{"formula": "indium tribromide (InBr3)", "sg": "R-3c", "xc": "r2SCAN", "density ρ [g/cc]": 4.945, "average nearest-neighbor distance [angstrom]": 2.710, "cell length a [angstrom]": 6.707, "unit-cell parameter c [angstrom]": 18.33, "mean distance between the bromine site and the 2 closest atoms [angstrom]": 2.710, "expt.": "InBr3 (C2/m): density = 4.74 g/cm³ (298 K)"}
{"formula": "KLiO8I2", "sg": "R-3m", "xc": "PBEsol", "remark": "doubtful", "directionally averaged hole effective mass (harmonic mean) [m_0]": 3.312}
{"formula": "HfSnO4", "sg": "P-4m2", "xc": "PBE", "remark": "without LO-TO splitting", "maximum zone-center phonon frequency (no LO-TO splitting) [cm^-1]": 666}
{"formula": "ordered W0.5Mo0.5", "sg": "Cmmm", "case": "-1.5% biaxial strain in the (010) plane", "xc": "PW91", "volume [Å³/atom]": 16}
{"formula": "Al2AsBi", "sg": "P3m1", "case": "on the lattice of Al2AsSb", "xc": "HSE06", "remark": "doubtful: the step to a band edge, which was taken from another method's bands, may not hold here", "calculated min. direct gap [eV]": 0.410}
{"formula": "Mg3InAlO6", "sg": "R3m", "xc": "revPBE", "directionally averaged hole effective mass (harmonic mean) [m_0]": 3.930}
{"formula": "Pd2InSb", "sg": "Pmma", "xc": "PBE", "formation energy from the elements [eV per atom]": -0.5}
{"formula": "FeNiHf2O6", "sg": "R3", "case": "+4.5% biaxial strain in the (0001) plane, other dimensions held", "xc": "PBEsol", "total magnetic moment per atom [Bohr magnetons per atom]": 0.6}
{"formula": "HfCl4", "sg": "P2/c", "case": "-0.5% uniaxial strain along [001]", "xc": "HSE06@PBE", "calculated bandgap [eV]": 5.4}
{"formula": "InGaSSe", "case": "sheet, +0.5% biaxial strain in its plane", "xc": "PBEsol", "remark": "doubtful", "CBM depth below vacuum [eV]": 4.3}
{"formula": "Y2AlSi2", "sg": "Immm", "case": "+0.75% biaxial strain in the (001) plane", "xc": "r2SCAN", "density of electronic states g(E) within roughly 0.2 eV on either side of the Fermi level [states/eV per atom]": 0.448, "ΔE vs. the undeformed cell [meV per atom]": 1.256, "mean in-plane stress (negative in compression) [GPa]": 1.328}
{"formula": "ordered Mo0.5W0.5Te2", "sg": "P-6m2", "xc": "rev-vdW-DF2", "volume [Å³/atom]": 25}